First-principles data

When the reaction N-Ta(NMe2)4* + N → N-Ta(NMe2)3(NMeCH2)* + NH (hydrogen abstraction by a radical; following N-H* + Ta(NMe2)5 → N-Ta(NMe2)4* + HNMe2; the grafted Ta is bonded to one N of the surface) on θ-TaN(0001), with a full layer of NH in the places of the next N (0.89 nm² cell) is calculated with transition-state theory on rev-vdW-DF2//r2SCAN+rVV10 (remark: not checked against measurements; its electronic state is in doubt), the log10[k(300 °C)/s⁻¹], starting from the adsorbed state is 8.8 and the log10[k(400 °C)/s⁻¹], starting from the adsorbed state is 9.4.
When an iron–magnesium defect pair (Fe(Ga)–Mg(Ga)) in α-gallium mononitride (charge 0, spin 2, about Cs symmetry, nucleus: Ga with 4 N at 1.94 to 1.97 Å, 3.2 Å from the atom with the most spin, mean of 2 alike) is calculated with r2SCAN on HSE06 geometries (remark: the isotropic part lacks core polarization; in a test radical the isotropic part was over 25% off the all-electron value), the isotropic hyperfine parameter a(⁶⁹Ga) is 12.0 MHz and the axial hyperfine coupling constant b of ⁶⁹Ga (with A∥ = a + 2b) is 1.21 MHz.
When Cl adatom on Co/Si-terminated CoSi(100) with 4.3 PF3 per nm² preadsorbed (periodic surface cell of 1.17 square nanometres) is calculated with rev-vdW-DF2 (remark: this method missed its lab check on clean surfaces), the E_ads (negative if bound) is -3.43 eV and the coverage-induced change in adsorption energy from the clean surface (positive if weaker) is 0.02 eV.
When the Al-P hydrolysis step in acidic wet etching of AlP (modeled by the AlCl2(H2O)-PH2 cluster) with aqueous H3O⁺ (3 additional explicit water molecules, 1 M etchant, hydrolysis) is calculated with ωB97M-V/C-PCM//B3LYP-D4 (remark: this method missed its lab check; the metal has fewer neighbors than in many solids, so may react far more easily than its film; the metal may hold too few waters; ωB97M-V's barriers on metals are below measured ones), the maximum Gibbs energy rise from the reactants or any minimum to a later transition state at 25 °C is 40.2 kJ mol⁻¹ and the log10 of the pseudo-first-order Eyring rate constant per bond in s⁻¹ at 25 °C and 1 mol/L etchant is 5.7.
When one impact of a neutral 25 eV Xe atom on Mo(110), with half a layer of O in threefold hollows (2×1) (incident along the normal, aimed at a point 0.1 Å from the highest Mo atom, on a line that passes 1.77 Å from O 1.1 Å above the top and 1.78 Å from O 1.1 Å above the top, slab at 0 K) is calculated with r2SCAN molecular dynamics (remark: not checked against measurements; one trajectory, not a mean), the number of lost slab bonds between the atoms that remain, after relaxing is 2 and the post-relaxation number of new bonds between the remaining slab atoms is 2.
We ran DFT (r2SCAN) on H bound to the N vacancy in Ta4N3 (No. 139) (lowest-energy N site, H coordinated to 6 Ta) (remark: rough, from a coarse k-mesh) and found that its relaxation volume is -2.0 Å3.
We ran LAK on r2SCAN geometries on an O atom (bonded to 2 In and 2 Zn; to 2 In and 1 Zn without the defect; 3.79 Å from the defect) at an O vacancy with one H 3.7 Å away (charge -1; as H on metal; the missing O was bonded to 4 Zn; the metals nearest to the vacant site are Zn at 1.3 Å, Zn at 1.7 Å, Zn at 1.7 Å, Zn at 2.8 Å and In at 3.3 Å) in amorphous indium zinc oxide with an atomic In:Zn ratio of 1:3 (remark: such values missed their lab check; a learned potential made the glass; it may ionize in a larger cell; metals trap two of the electrons, and in HSE06 such forms are almost never as stable as charge +1; includes a lasting rearrangement of the glass) and found that its C_Q(¹⁷O) is 3.37 MHz.
When Fe on Si's site in zinc-blende SiGe (F-43m) (an ordered alloy, charge 0, spin 2, about C3v symmetry, nucleus: Ge with 3 Si at 2.38 to 2.41 Å and 1 Fe at 2.43 Å, 2.43 Å from the atom with the most spin, mean of 3 alike) is calculated with r2SCAN on HSE06 geometries (remark: a mean over unlike nuclei or directions; the isotropic part lacks core polarization), the isotropic ⁷³Ge hyperfine constant is -5.82 MHz and the ⁷³Ge axial hyperfine parameter b (defined by A∥ = a + 2b) is -1.07 MHz.
We ran r2SCAN-D4/SMD//B3LYP-D4 on the aqueous cleavage of the Si-N bond of Si(SiH3)2(NH2)-NHSiH3 (a cluster model of silicon-rich nitride) by water (model with 3 extra explicit waters, reacting associatively in pure water) (remark: this method missed its lab check) and found that its Gibbs free energy of the product complex relative to the separated reactants at 25 °C is -31.5 kJ mol⁻¹.
We ran r2SCAN ΔSCF on r2SCAN+rVV10 geometries on a C atom (in C10H31N5Ta, which has no bond to the surface; bonded to 3 H and N; one of 10 alike) of reacted Ta(NMe2)5 (turned into C10H31N5Ta (with H from the slab, with no bond to the surface)) on Ru(0001), with a full layer of H in fcc hollows (coverage 0.99 per nm²) (remark: not checked against measurements; other products may be lower; the hole is probably overscreened in this small cell; a charge-transfer final state, so the main line may lie higher) and found that its C 1s XPS chemical shift vs. C bonded to 3 H and N in gas-phase Ta[N(CH3)2]5 (adsorbate-free surface work function added) is 1.01 eV.
We ran DFT (r2SCAN) on an O atom (bonded to 2 In and 2 Zn; to 2 In and 1 Zn without the defect; 3.36 Å from the defect) at interstitial H (charge -1; as a hydroxyl; nearest metals In at 2.7 Å, Zn at 2.7 Å, Zn at 2.7 Å, Ga at 2.9 Å and Zn at 3.0 Å) in amorphous 2:1:2 indium-gallium-zinc oxide (remark: not checked against measurements; a learned potential made the glass; metals trap two of the electrons, and in HSE06 such forms are almost never as stable as charge +1; includes a lasting rearrangement of the glass; without the cell's charged background, about 0.2 eV higher per unit of positive charge; with the core hole its sign may differ) and found that its O 1s XPS binding energy shift (initial-state approximation) referenced to the mean of all O sites in the defect-free film is -0.22 eV and its initial-state chemical shift of the O 1s XPS binding energy from the same atom's defect-free value is 0.02 eV.
When the etch step (*N)3SiF + Cl(g) → (*N)2SiClF + *N• (Cl• breaking the Si-N back bond, from the Si side) on amorphous Si3N4 with F and NH surface densities of 4.3 and 4.3 nm⁻², respectively (site Si initially bonded to F (1.58 Å), N (1.73 Å), N (1.77 Å) and N (1.80 Å), breaking the 1.80 Å bond, 1.16 nm² cell) is calculated with HSE06-D3(BJ)//r2SCAN+rVV10 (remark: not checked against measurements; one patch of a glass that a learned potential made; one site of one small amorphous model; the surface is metastable, as it has a lower form; without the halogen atom's spin-orbit coupling), the energy of adsorption before reaction (negative = favourable) is -0.41 eV.